| crystal | system | method | minimum Hf–O_carboxyl bond distance [Å] | longest bond distance between Hf and a carboxyl O of the ligand [Å] | smallest Hf–O bond length to a hydroxido ligand [Å] | maximum Hf–OH bond distance [Å] | hafnium–water bond length [Å] |
|---|---|---|---|---|---|---|---|
| aqueous species Hf(C3H2O4)(OH)3(H2O)⁻ | distorted octahedral, singlet, ligand bound by 2 carboxyl O; ligand, in any protonation state: malonate | B3LYP-D4/C-PCM with no outer waters | 2.161 | 2.166 | 2.014 | 2.024 | 2.368 |